Simulation summary

Formula, Symmetry, Method, ΔH_f [eV atom⁻¹]
ZnGaAlSiAs₄, I4̄, r2SCANh, -0.4
chalcopyrite CuBSe₂, -, DFT-r2SCAN, -0.2